Computed values

When ilmenite-type MnSnO<sub>3</sub> is calculated with rigid-ion Morse (force field) (remark: not the ground state), the wavenumber of the lowest-lying optical phonon at the Brillouin zone centre (negative if imaginary) is 152.2 cm⁻¹.
We ran DFT-PBEsol on Ga<sub>3</sub>PAs<sub>2</sub> (space group I-4m2) (+1.2% biaxial strain parallel to (001)) and found that its wavenumber of the lowest-lying optical phonon at the Brillouin zone centre (negative if imaginary) is 73.02 cm⁻¹, its direction-averaged lattice contribution to the thermal conductivity at 300 K is 29.30 W m-1 K-1, its phonon thermal conductivity κ<sub>ph</sub> in the plane normal to c at 300 K is 32.24 W m-1 K-1 and its κ<sub>l</sub>,avg (300 K, no isotope scattering) is 29.85 W m-1 K-1.
When In<sub>2</sub>BiSbS<sub>2</sub> (space group Cm) (-2% [010] uniaxial strain) is calculated with HSE06+D3(BJ), the wavenumber of the lowest-lying optical phonon at the Brillouin zone centre (negative if imaginary) is 46.41 cm⁻¹.
When InGa<sub>3</sub>N<sub>3</sub>As (space group P3m1) is calculated with DFT-r2SCAN, the wavenumber of the lowest-lying optical phonon at the Brillouin zone centre (negative if imaginary) is 59.46 cm⁻¹.
We ran DFT-r2SCAN on IrCu<sub>8</sub> (space group I4/mmm) (-0.75% [110] uniaxial strain) and found that its wavenumber of the lowest-lying optical phonon at the Brillouin zone centre (negative if imaginary) is 123.6 cm⁻¹.
When Rb3BAs2 (space group C2/c) (at 4.5 GPa) is calculated with PET-MAD-S 1.6 (machine-learned potential), the wavenumber of the lowest-lying optical phonon at the Brillouin zone centre (negative if imaginary) is 44.43 cm⁻¹.
We ran DFT-HSE06 on Li<sub>4</sub>OBr<sub>2</sub> (space group I4/mmm) (+0.75% [110] uniaxial strain) and found that its wavenumber of the lowest-lying optical phonon at the Brillouin zone centre (negative if imaginary) is 84.21 cm⁻¹.
When Zn<sub>4</sub>Sn<sub>3</sub>GeN<sub>8</sub> (space group P1) (at p = 15 GPa) is calculated with HSE12s, the wavenumber of the lowest-lying optical phonon at the Brillouin zone centre (negative if imaginary) is 105.4 cm⁻¹.
When Sc<sub>2</sub>HfPt<sub>3</sub> (space group Immm) is calculated with DFT-HSE06, the wavenumber of the lowest-lying optical phonon at the Brillouin zone centre (negative if imaginary) is 65.80 cm⁻¹.
We ran DFT-PBEsol on CaAg<sub>2</sub>Se<sub>2</sub> (space group P-3m1) and found that its wavenumber of the lowest-lying optical phonon at the Brillouin zone centre (negative if imaginary) is 65.33 cm⁻¹.
We ran DFT-r2SCAN on GaAl<sub>3</sub>P<sub>3</sub>As (space group P3m1) and found that its wavenumber of the lowest-lying optical phonon at the Brillouin zone centre (negative if imaginary) is 70.26 cm⁻¹, its ε<sub>∞</sub> (isotropic average) is 8.053 and its mean long-wavelength refractive index is 2.838.
We ran HISS on EuNiZnAl<sub>2</sub> (space group I4mm) and found that its wavenumber of the lowest-lying optical phonon at the Brillouin zone centre (negative if imaginary) is 105.1 cm⁻¹.
When Al<sub>2</sub>NP (space group R3m) (at p = 2.5 GPa) is calculated with DFT-PBEsol, the wavenumber of the lowest-lying optical phonon at the Brillouin zone centre (negative if imaginary) is 145.9 cm⁻¹.
When HfZrCo<sub>2</sub>Zn (space group Imm2) (+2.25% [010] uniaxial strain) is calculated with MACE-MPA-0 (machine-learned potential), the wavenumber of the lowest-lying optical phonon at the Brillouin zone centre (negative if imaginary) is 102.2 cm⁻¹.
We ran DFT-PBEsol on Al<sub>7</sub>As<sub>5</sub>Sb<sub>2</sub> (space group R3m) and found that its wavenumber of the lowest-lying optical phonon at the Brillouin zone centre (negative if imaginary) is 34.21 cm⁻¹.
When Ga2Al2N3As (space group P3m1) (+1% biaxial strain in the (0001) plane) is calculated with DFT-r2SCAN, the wavenumber of the lowest-lying optical phonon at the Brillouin zone centre (negative if imaginary) is 67.05 cm⁻¹.
When SbS2 (space group C2/m) (-1% biaxial strain in the (001) plane) is calculated with PET-MAD-S 1.6+D3(BJ) (machine-learned potential), the wavenumber of the lowest-lying optical phonon at the Brillouin zone centre (negative if imaginary) is 55.22 cm⁻¹.
We ran DFT-PBEsol on Pt<sub>5</sub>In (space group P-62m) (-0.8% biaxial strain parallel to (0001)) and found that its wavenumber of the lowest-lying optical phonon at the Brillouin zone centre (negative if imaginary) is 57.85 cm⁻¹.
When La<sub>2</sub>GaCoO<sub>6</sub> (space group R-3) (at the lattice parameters of La<sub>2</sub>InGaO<sub>6</sub>) is calculated with DFT-r2SCAN, the wavenumber of the lowest-lying optical phonon at the Brillouin zone centre (negative if imaginary) is -438.7 cm⁻¹.
When AgHfPd (space group P4/nmm) is calculated with DFT-PBEsol, the wavenumber of the lowest-lying optical phonon at the Brillouin zone centre (negative if imaginary) is 79.50 cm⁻¹.
We ran DFT-PBEsol on In<sub>2</sub>ZnSnN<sub>4</sub> (space group Pm) and found that its wavenumber of the lowest-lying optical phonon at the Brillouin zone centre (negative if imaginary) is 80.49 cm⁻¹.
We ran DFT-r2SCAN on In<sub>5</sub>P<sub>2</sub>AsSb<sub>2</sub> (space group R3m) and found that its wavenumber of the lowest-lying optical phonon at the Brillouin zone centre (negative if imaginary) is 27.62 cm⁻¹.
We ran Stillinger-Weber (force field) on CdHg<sub>3</sub>ZnSe<sub>5</sub> (space group R3m) and found that its wavenumber of the lowest-lying optical phonon at the Brillouin zone centre (negative if imaginary) is 27.39 cm⁻¹.
We ran DFT-r2SCAN on K<sub>2</sub>LiScI<sub>2</sub>Br<sub>4</sub> (space group I4/m) (-1.5% biaxial strain parallel to (110)) and found that its wavenumber of the lowest-lying optical phonon at the Brillouin zone centre (negative if imaginary) is 14.21 cm⁻¹, its ε<sub>∞</sub> (isotropic average) is 3.508 and its mean long-wavelength refractive index is 1.873.
When CaBi<sub>2</sub>HfO<sub>6</sub> (space group R3) (at p = 6 GPa) is calculated with DFT-r2SCAN, the wavenumber of the lowest-lying optical phonon at the Brillouin zone centre (negative if imaginary) is 79.22 cm⁻¹, the ε<sub>∞</sub> (isotropic average) is 5.288, the mean long-wavelength refractive index is 2.300 and the birefringence (n<sub>e</sub> − n<sub>o</sub>) is -0.071.
We ran DFT-PBEsol on ZnSb<sub>2</sub> (space group Pna2<sub>1</sub>) and found that its wavenumber of the lowest-lying optical phonon at the Brillouin zone centre (negative if imaginary) is 37.16 cm⁻¹.
When Ag<sub>3</sub>PdNi (space group P2/m) (at p = 16 GPa) is calculated with EAM (force field), the wavenumber of the lowest-lying optical phonon at the Brillouin zone centre (negative if imaginary) is 56.84 cm⁻¹.
When Cu2Pb3Se2Te3 (space group R3m) is calculated with SevenNet-l3i5 (machine-learned potential), the wavenumber of the lowest-lying optical phonon at the Brillouin zone centre (negative if imaginary) is -37.27 cm⁻¹.
When La<sub>2</sub>Pt<sub>2</sub>Hg (space group Immm) (at the lattice parameters of La<sub>2</sub>Pt<sub>2</sub>Zn) is calculated with SevenNet-0 (machine-learned potential) (remark: doubtful: it relaxed to a cell whose proportions differ from the given one's by over 8%), the wavenumber of the lowest-lying optical phonon at the Brillouin zone centre (negative if imaginary) is 28.79 cm⁻¹.
When MgIn<sub>2</sub>SnN<sub>4</sub> (space group I-42m) is calculated with r2SCAN+D3(BJ)-ATM, the wavenumber of the lowest-lying optical phonon at the Brillouin zone centre (negative if imaginary) is 137.8 cm⁻¹.
When InGa<sub>2</sub>NAs<sub>2</sub> (space group Imm2) is calculated with DFT-PBEsol, the wavenumber of the lowest-lying optical phonon at the Brillouin zone centre (negative if imaginary) is 54.11 cm⁻¹.
We ran DFT-r2SCAN on Ga<sub>3</sub>Al<sub>2</sub>P<sub>2</sub>Bi<sub>3</sub> (space group R3m) (remark: metallic, and in good metals electrons carry most of the heat; the lattice part leaves out scattering by electrons, so may be too high) and found that its wavenumber of the lowest-lying optical phonon at the Brillouin zone centre (negative if imaginary) is 27.25 cm⁻¹, its direction-averaged lattice contribution to the thermal conductivity at 300 K is 8.325 W m-1 K-1, its phonon thermal conductivity κ<sub>ph</sub> in the plane normal to c at 300 K is 10.12 W m-1 K-1 and its κ<sub>l</sub>,avg (300 K, no isotope scattering) is 8.363 W m-1 K-1.